Simulation summary

Task: estimate the SevenNet-0 (machine-learned potential) result for a neutral C interstitial in monoclinic BaBiO3 in C2/m (30-atom cell, from the pure elements).
Answer: defect formation energy 0.98 eV

Q: What does SevenNet-0 (machine-learned potential) give for a neutral Al-on-Sb antisite (site 2 of 2) in GaAlAsSb in Pm (32-atom cell, from the pure elements)?
A: The defect formation energy is 1.14 eV.

Task: estimate the DFT-PBE result for a neutral vacancy on the aluminum sublattice ($\mathrm{V_{Al}}$) in In$_{3}$AlO$_{6}$ in R3 (40-atom cell, from the pure elements).
Answer: defect formation energy 11.99 eV

Q: What does DFT (LDA) give for a neutral vacancy on the strontium sublattice ($\mathrm{V_{Sr}}$) in SrMg$_{4}$Ti in P$\bar{6}$m2 (36-atom cell, from the pure elements)?
A: The defect formation energy is 1.91 eV.

Task: estimate the RPBE result for a neutral interstitial carbon atom ($\mathrm{C_{i}}$) in ZrTiSi$_{4}$ in F222 (36-atom cell, from the pure elements) (remark: doubtful: it includes the strain energy of another functional's geometry).
Answer: defect formation energy 1.72 eV

Task: estimate the DFT-PBEsol result for neutral interstitial arsenic ($\mathrm{As_{i}}$) in CaMgZn$_{4}$As$_{4}$ in P$\bar{1}$ (30-atom cell, from the pure elements).
Answer: defect formation energy 2.17 eV

Q: What does MACE-MPA-0 (machine-learned potential) give for a neutral tantalum-on-tin antisite ($\mathrm{Ta_{Sn}}$) in Ba$_{2}$TaSnO$_{6}$ in P4/mmm (40-atom cell, from the pure elements)?
A: The defect formation energy is -2.93 eV.

Task: estimate the SevenNet-l3i5 (machine-learned potential) result for neutral interstitial silicon ($\mathrm{Si_{i}}$) in Ga$_{2}$SiO$_{5}$ in Pnma (32-atom cell, from the pure elements).
Answer: defect formation energy 3.81 eV

Q: What does DFT (LDA) give for a neutral C vacancy in 3C-SiC in F-43m (54-atom cell, C-rich) (remark: doubtful: it includes the strain energy of another functional's geometry)?
A: The defect formation energy is 4.39 eV.

Q: What does DFT-PBE give for a neutral vacancy on the sulfur sublattice ($\mathrm{V_{S}}$) in lead monosulfide in I4/mmm (under +2.25% of biaxial strain in the (001) plane, 32-atom cell, Pb-rich)?
A: The defect formation energy is 1.07 eV.

Task: estimate the PET-OMat-S (machine-learned potential) result for a neutral vacancy on the nitrogen sublattice ($\mathrm{V_{N}}$) (site 5 of 5) in Al$_{6}$N$_{5}$P in P3m1 (36-atom cell, from the pure elements).
Answer: defect formation energy 5.13 eV

Task: estimate the DFT-PBE result for a neutral vacancy on the gold sublattice ($\mathrm{V_{Au}}$) (next to 3 Ag, 6 Au and 2 In) in Au$_{3}$AgIn in P3m1 (30-atom cell, from the pure elements) (remark: doubtful: it includes the strain energy of another functional's geometry).
Answer: defect formation energy -0.69 eV

Q: What does DFT-r2SCAN give for a neutral cobalt-on-titanium antisite ($\mathrm{Co_{Ti}}$) in C15 TiCo$_{2}$ (24-atom cell, Ti-rich) (remark: doubtful: the cells may be in different spin or electronic states, so their differences needn't come from the stated change)?
A: The defect formation energy is -1.10 eV.

Task: estimate the DFT-PBEsol result for a neutral vacancy on the molybdenum sublattice ($\mathrm{V_{Mo}}$) in Cr3Si-type Mo$_{3}$Al (32-atom cell, Mo-rich).
Answer: defect formation energy 3.64 eV

Q: What does PET-OMat-S (machine-learned potential) give for a neutral vacancy on the tin sublattice ($\mathrm{V_{Sn}}$) in SnSi$_{2}$Ge$_{3}$ in P3m1 (24-atom cell, from the pure elements)?
A: The defect formation energy is 1.60 eV.

Task: estimate the PBEsol+D3(BJ) result for a neutral vacancy on the silver sublattice ($\mathrm{V_{Ag}}$) in delafossite silver aluminium oxide in R$\bar{3}$m (28-atom cell, from the pure elements) (remark: doubtful: it includes the strain energy of another functional's geometry).
Answer: defect formation energy 1.64 eV

Q: What does DFT-r2SCAN give for a neutral vacancy on the zinc sublattice ($\mathrm{V_{Zn}}$) in α-PbO2-type zinc(II) fluoride (24-atom cell, F-rich)?
A: The defect formation energy is 0.83 eV.

Task: estimate the PET-OMAD-S+D3(BJ) (machine-learned potential) result for a neutral indium-on-copper antisite ($\mathrm{In_{Cu}}$) (site 2 of 2) in Cu$_{2}$InGaS$_{4}$ in I$\bar{4}$ (32-atom cell, from the pure elements).
Answer: defect formation energy 1.88 eV

Q: What does DFT-PBE give for a neutral Sb-on-Mg antisite in MgSb2O6 in P42/mnm (36-atom cell, from the pure elements)?
A: The defect formation energy is 6.06 eV.

Q: What does SevenNet-0 (machine-learned potential) give for a neutral vacancy on the arsenic sublattice ($\mathrm{V_{As}}$) in gallium monoarsenide (32-atom cell, Ga-rich)?
A: The defect formation energy is 1.90 eV.

Task: estimate the r²SCAN+D4 result for a neutral vacancy on the sulfur sublattice ($\mathrm{V_{S}}$) (site 4 of 4) in InGa$_{3}$S$_{4}$ in P3m1 (32-atom cell, from the pure elements).
Answer: defect formation energy 2.15 eV

Task: estimate the DFT-PBEsol result for a neutral Si vacancy (site 1 of 2) in kyanite (Al2SiO5) in P-1 (32-atom cell, from the pure elements).
Answer: defect formation energy 15.21 eV

Q: What does MACE-MPA-0+D3(BJ) (machine-learned potential) give for a neutral vacancy on the tungsten sublattice ($\mathrm{V_{W}}$) (next to 3 S and 3 Se) in W$_{2}$SSe$_{3}$ in P3m1 (24-atom cell, from the pure elements)?
A: The defect formation energy is 3.60 eV.

Q: What does DFT (LDA) give for a neutral calcium-on-zinc antisite ($\mathrm{Ca_{Zn}}$) in CaHfIrZn in F$\bar{4}$3m (32-atom cell, from the pure elements) (remark: doubtful: it includes the strain energy of another functional's geometry)?
A: The defect formation energy is 1.43 eV.